Simulation summary

Formula; Space group; Functional; Result
FeO7SbSr3; I4mm; r2SCAN+U; "Bader volume averaged over Sr sites 16.7 Å³; Bader volume averaged over Fe sites 7.6 Å³; Bader volume averaged over Sb sites 8.5 Å³; Bader volume averaged over O sites 14.1 Å³"
Sr3Au4Ge4; Immm; DFT-r2SCAN; "Bader volume averaged over Sr sites 19.3 Å³; Bader volume averaged over Au sites 27.5 Å³; Bader volume averaged over Ge sites 22.8 Å³"
As2FeHf3Sc3; P-62m; DFT-r2SCAN; "Bader volume averaged over Sc sites 12.3 Å³; Bader volume averaged over Hf sites 19.4 Å³; Bader volume averaged over Fe sites 24.1 Å³; Bader volume averaged over As sites 28.9 Å³"
Ag2Br3K; Pmmn; r2SCAN+rVV10; "Bader volume averaged over K sites 21.2 Å³; Bader volume averaged over Ag sites 22.1 Å³; Bader volume averaged over Br sites 34.2 Å³"
F8Hg3Pb; Pm-3m; DFT-r2SCAN; "Bader volume averaged over Pb sites 19.6 Å³; Bader volume averaged over Hg sites 17.6 Å³; Bader volume averaged over F sites 13.2 Å³"
Au4BiSn5; Immm; DFT-r2SCAN; "Bader volume averaged over Au sites 26.6 Å³; Bader volume averaged over Sn sites 24.2 Å³; Bader volume averaged over Bi sites 33.5 Å³"
CNb3Rh; Cmcm; DFT-r2SCAN; "Bader volume averaged over Nb sites 14.1 Å³; Bader volume averaged over Rh sites 20.9 Å³; Bader volume averaged over C sites 11.3 Å³"
C3S3Ta4V2; C2/c; DFT-r2SCAN; "Bader volume averaged over Ta sites 11.9 Å³; Bader volume averaged over V sites 9.0 Å³; Bader volume averaged over C sites 11.6 Å³; Bader volume averaged over S sites 18.6 Å³"
Mn5Ge3; C2/c; DFT-r2SCAN; "Bader volume averaged over Mn sites 12.4 Å³; Bader volume averaged over Ge sites 19.3 Å³"
C10H16Cl5Cu3N4Se2; C2/c; r2SCAN+rVV10; "Bader volume averaged over N sites 11.4 Å³; Bader volume averaged over H sites 6.0 Å³; Bader volume averaged over Cu sites 15.3 Å³; Bader volume averaged over C sites 9.4 Å³; Bader volume averaged over Se sites 26.3 Å³; Bader volume averaged over Cl sites 29.5 Å³"
tetragonal MoO2; -; r2SCAN+U; "Bader volume averaged over Mo sites 10.7 Å³; Bader volume averaged over O sites 12.0 Å³"
Sc5Au4Zn; P4/mmm; DFT-r2SCAN; "Bader volume averaged over Sc sites 11.2 Å³; Bader volume averaged over Au sites 28.0 Å³; Bader volume averaged over Zn sites 23.7 Å³"
GaSc2Zn5; Cmcm; DFT-r2SCAN; "Bader volume averaged over Sc sites 12.4 Å³; Bader volume averaged over Zn sites 17.1 Å³; Bader volume averaged over Ga sites 23.9 Å³"
Br5ClTl2V; I4mm; r2SCAN+U+rVV10; "Bader volume averaged over Tl sites 30.2 Å³; Bader volume averaged over V sites 9.0 Å³; Bader volume averaged over Br sites 31.9 Å³; Bader volume averaged over Cl sites 27.8 Å³"
Rh3Ti4Zn; P4/mmm; DFT-r2SCAN; "Bader volume averaged over Ti sites 10.3 Å³; Bader volume averaged over Rh sites 19.9 Å³; Bader volume averaged over Zn sites 18.9 Å³"
BaGa2GeS6; P1; DFT-r2SCAN; "Bader volume averaged over Ba sites 28.7 Å³; Bader volume averaged over Ga sites 12.3 Å³; Bader volume averaged over Ge sites 12.7 Å³; Bader volume averaged over S sites 28.4 Å³"
B2Ir2Tb; Fddd; DFT-r2SCAN; "Bader volume averaged over Tb sites 16.3 Å³; Bader volume averaged over Ir sites 19.8 Å³; Bader volume averaged over B sites 8.5 Å³"
Ca8Ge5O28Si3Zn4; P1; DFT-r2SCAN; "Bader volume averaged over Ca sites 12.2 Å³; Bader volume averaged over Zn sites 10.2 Å³; Bader volume averaged over Ge sites 7.9 Å³; Bader volume averaged over Si sites 2.8 Å³; Bader volume averaged over O sites 15.3 Å³"
Ca3AgSn; Cmcm; DFT-r2SCAN; "Bader volume averaged over Ca sites 17.9 Å³; Bader volume averaged over Ag sites 45.0 Å³; Bader volume averaged over Sn sites 51.0 Å³"
h-BN; -; r2SCAN+rVV10; "Bader volume averaged over B sites 1.9 Å³; Bader volume averaged over N sites 15.9 Å³"
EuO4Sc2; Fd-3m; DFT-r2SCAN; "Bader volume averaged over Eu sites 20.2 Å³; Bader volume averaged over Sc sites 8.7 Å³; Bader volume averaged over O sites 15.0 Å³"
KO8S2Sb; P21/c; DFT-r2SCAN; "Bader volume averaged over K sites 19.5 Å³; Bader volume averaged over Sb sites 19.0 Å³; Bader volume averaged over S sites 3.6 Å³; Bader volume averaged over O sites 15.8 Å³"
BrLa2S5Sb; Pnma; DFT-r2SCAN; "Bader volume averaged over La sites 20.8 Å³; Bader volume averaged over Sb sites 22.1 Å³; Bader volume averaged over S sites 25.5 Å³; Bader volume averaged over Br sites 31.3 Å³"
Nb2O11P2Sr; R-3m; DFT-r2SCAN; "Bader volume averaged over Sr sites 17.7 Å³; Bader volume averaged over Nb sites 8.9 Å³; Bader volume averaged over P sites 2.8 Å³; Bader volume averaged over O sites 16.0 Å³"
Ba3CaSi2; Ibam; DFT-r2SCAN; "Bader volume averaged over Ba sites 33.9 Å³; Bader volume averaged over Ca sites 16.4 Å³; Bader volume averaged over Si sites 53.4 Å³"
Ag4Al3Ca2Ga; P-4m2; DFT-r2SCAN; "Bader volume averaged over Ca sites 14.9 Å³; Bader volume averaged over Ag sites 28.4 Å³; Bader volume averaged over Ga sites 20.1 Å³; Bader volume averaged over Al sites 14.3 Å³"
As2GaSc6; P-62m; DFT-r2SCAN; "Bader volume averaged over Sc sites 14.1 Å³; Bader volume averaged over Ga sites 34.4 Å³; Bader volume averaged over As sites 33.3 Å³"
CaCu3S3; R-3; DFT-r2SCAN; "Bader volume averaged over Ca sites 12.9 Å³; Bader volume averaged over Cu sites 12.8 Å³; Bader volume averaged over S sites 24.5 Å³"
AmP; Fm-3m; DFT-r2SCAN; "Bader volume averaged over Am sites 20.9 Å³; Bader volume averaged over P sites 27.4 Å³"
CuNpSe2; P21/c; DFT-r2SCAN; "Bader volume averaged over Cu sites 13.9 Å³; Bader volume averaged over Np sites 21.4 Å³; Bader volume averaged over Se sites 26.9 Å³"
Co2In5Ti4; P2/m; DFT-r2SCAN; "Bader volume averaged over Ti sites 11.7 Å³; Bader volume averaged over Co sites 16.5 Å³; Bader volume averaged over In sites 23.6 Å³"
Br3OU; P42/mnm; r2SCAN+rVV10; "Bader volume averaged over U sites 17.9 Å³; Bader volume averaged over O sites 16.1 Å³; Bader volume averaged over Br sites 38.2 Å³"